DFT results

Crystal; Symmetry; Theory; L*; CIELAB a* (+ red, − green); CIE 1976 b* coordinate; C* value in CIELAB color space
SmIr4B4; P4_2/n; r²SCAN; 75; -1; 3; 3